{"compound": "Ca6Pt5Ag", "space_group": "Cmmm", "system": "(010) facet, film thickness 22.0 Å", "method": "DFT (PBEsol)", "electron work function [eV]": 2.92}
{"compound": "Pb2CdSSe2", "space_group": "C2", "method": "DFT (PBEsol)", "remark": "doubtful: it relaxed to a cell whose proportions differ from the given one's by over 8%", "direction-averaged hole mass mh (harmonic mean) [m_0]": 0.239}
{"compound": "CoNi4Cu3", "space_group": "P2/m", "system": "neutral N interstitial, 32-atom cell", "method": "HSE06 hybrid DFT", "remark": "doubtful: the cells may be in different spin or electronic states, so their differences needn't come from the stated change", "spin polarization near the Fermi level [%]": 2.11, "total spin moment ms of the cell [μ_B]": 18.85}
{"compound": "Gd3CuSnS7", "space_group": "P63", "system": "V_Gd^0, calculated in a cell of 24 atoms", "method": "HSE06 hybrid DFT", "theoretical largest energy gap near the Fermi level [eV]": 2.014, "theoretical energy gap between occupied and unoccupied states [eV]": 0.138, "total spin moment ms of the cell [μ_B]": 34, "highest spin moment of any atom [μ_B]": 6.873}
{"compound": "Hf3Nb4C2N5", "space_group": "P1", "system": "P_N (site 3 of 5), 1/10 substitution", "method": "DFT-LDA", "remark": "doubtful: the cells may differ in a second way, such as a distortion that only some of them made, so their differences needn't come from the stated change", "D(E) averaged from about 0.4 eV below to about 0.4 eV above EF [states/eV per atom]": 0.303}
{"compound": "Ba2PtPd", "system": "(100) film, about 11 Å thick (on the ordered crystal's own axes), with Au for the outermost Pd", "method": "DFT (PBEsol)", "D(E) averaged from about 0.2 eV below to about 0.2 eV above EF [states/eV per atom]": 0.440}
{"compound": "SnZnTe2", "system": "two-dimensional structure", "method": "r2SCAN meta-GGA", "remark": "doubtful", "ionization energy [eV]": 5.92}
{"compound": "beta-magnesium molybdate", "system": "Ga_Mg (site 1 of 2), 1/8 substitution", "method": "r2SCAN meta-GGA", "total spin moment ms of the cell [μ_B]": 1, "highest spin moment of any atom [μ_B]": 0.110}
{"compound": "MgZr3Rh4", "space_group": "R-3m", "system": "(11-20) facet, film thickness 9.1 Å", "method": "r2SCAN meta-GGA", "surface energy [J m-2]": 1.54}
{"compound": "BaPdP", "space_group": "P63/mmc", "system": "(11-20) facet, film thickness 6.2 Å", "method": "r2SCAN meta-GGA", "theoretical bandgap [eV]": 0.00}
{"compound": "In2Ga4As3Sb3", "space_group": "P31m", "system": "(10-10) surface, 19.1 Å film", "method": "DFT (PBEsol)", "ionization energy [eV]": 4.52}
{"compound": "IrRhIn2", "space_group": "Fm-3m", "system": "(110) facet, film thickness 11.3 Å", "method": "HSE06 hybrid DFT", "electron work function [eV]": 4.80}
{"compound": "sodium gallate (NaGaO2)", "system": "(010)-oriented film, with a thickness of about 7 Å", "method": "DFT (PBEsol)", "ionization energy [eV]": 5.84}
{"compound": "ordered BaS0.25Se0.75", "space_group": "Pmmm", "system": "Te_Se (site 1 of 2), 16.7% Te substitution", "method": "HSE06 hybrid DFT", "theoretical largest energy gap near the Fermi level [eV]": 2.699, "theoretical energy gap between occupied and unoccupied states [eV]": 2.699}
{"compound": "CsAgF3", "space_group": "Cmmm", "system": "V_Cs^0, pure-element reservoirs, 30-atom supercell", "method": "r2SCAN meta-GGA", "energy of formation [eV]": 5.48}
{"compound": "L12 Ni3Fe", "space_group": "Pm-3m", "system": "Na substituting for Ni, 1 in 24", "method": "r2SCAN meta-GGA", "unit cell dimension a [Å]": 3.536, "mean distance between the dopant and its 12 nearest neighbours [Å]": 2.571, "ΔV/V (per-atom volumes) [%]": 1.924}
{"compound": "Ba4BiTeO", "space_group": "P21/m", "system": "V_Bi^0, pure-element reservoirs, 28-atom supercell", "method": "HSE06 hybrid DFT", "remark": "doubtful: it includes the strain energy of another functional's geometry", "energy of formation [eV]": 3.72}
{"compound": "Y2PtN2", "space_group": "I4/mmm", "system": "O substituting for N, 1 in 10", "method": "HSE06 hybrid DFT", "D(E) averaged from about 0.4 eV below to about 0.4 eV above EF [states/eV per atom]": 0.140}
{"compound": "Mn3Si4", "space_group": "I4/mmm", "system": "In substituting for Si (next to 8 Mn and 6 Si), 1 in 20", "method": "DFT (PBEsol)", "unit cell dimension a [Å]": 2.903, "c lattice constant [Å]": 18.53, "mean distance between the dopant and its 14 nearest neighbours [Å]": 2.699, "ΔV/V (per-atom volumes) [%]": 2.791}
{"compound": "cupric oxide (CuO)", "space_group": "Fm-3m", "method": "PBEsol+D3", "D(E) averaged from about 0.4 eV below to about 0.4 eV above EF [states/eV per atom]": 0.725}
{"compound": "ScAgAl", "space_group": "P-62c", "method": "DFT (PBEsol)", "mean atomic volume [Å³/atom]": 18.2}
{"compound": "La8GeP3Te4", "space_group": "R-3m", "system": "Br substituting for Te (site 1 of 2), 1 in 8", "method": "r²SCAN-L", "D(E) averaged from about 0.4 eV below to about 0.4 eV above EF [states/eV per atom]": 0.420}
{"compound": "YRhPtSi2", "space_group": "Cmme", "system": "Zr_Y, 1/6 substitution", "method": "PBEsol+DMFT", "maximum long-time d-shell magnetic moment in the paramagnetic phase [μ_B]": 0.023, "max. instantaneous d moment [μ_B]": 1.180}
{"compound": "Nb4V2Mo3", "space_group": "P-3m1", "system": "(10-10) facet, film thickness 7.8 Å", "method": "DFT (PBEsol)", "electron work function [eV]": 3.92}
{"compound": "Pb5Sn3S8", "space_group": "Pmm2", "method": "PET-OMat-S (machine-learned potential)", "formation energy [eV per atom]": -0.50}
{"compound": "Sr2AgO2Br", "space_group": "R-3m", "system": "(11-20) facet, film thickness 4.0 Å", "method": "WC", "ionization energy [eV]": 3.75}
{"compound": "TiWP2", "space_group": "P-3m1", "method": "SevenNet-l3i5 (machine-learned potential)", "minimum optical phonon frequency ω_min at the Γ point (imaginary modes negative) [cm^-1]": 140.6}
{"compound": "Mg3Pt3Al2", "space_group": "P63/mcm", "system": "In_Mg, 1/12 substitution", "method": "r2SCAN meta-GGA", "D(E) averaged from about 0.4 eV below to about 0.4 eV above EF [states/eV per atom]": 0.323}
{"compound": "Ti2Ir3Sn2", "space_group": "R3m", "system": "(11-20) facet, film thickness 8.8 Å", "method": "r2SCAN meta-GGA", "avg. NN distance rNN [Å]": 2.581, "geometric slab thickness excluding atomic radii [Å]": 7.270, "minimum nearest-neighbour distance [Å]": 2.458}
{"compound": "MoAl5", "space_group": "C2/c", "system": "Au substituting for Al (next to 10 Al and 2 Mo), 1 in 30", "method": "r²SCAN-L", "D(E) averaged from about 0.4 eV below to about 0.4 eV above EF [states/eV per atom]": 0.212}
{"compound": "LaAuS2", "space_group": "C2/m", "system": "(010) facet, film thickness 11.5 Å", "method": "HSE06 hybrid DFT", "ionization energy [eV]": 5.56}
{"compound": "NaNiO2", "space_group": "Pmmn", "system": "(100) surface, 5.6 Å film", "method": "r²SCAN+rVV10", "net magnetic moment μ [Bohr magnetons per atom]": 0.49}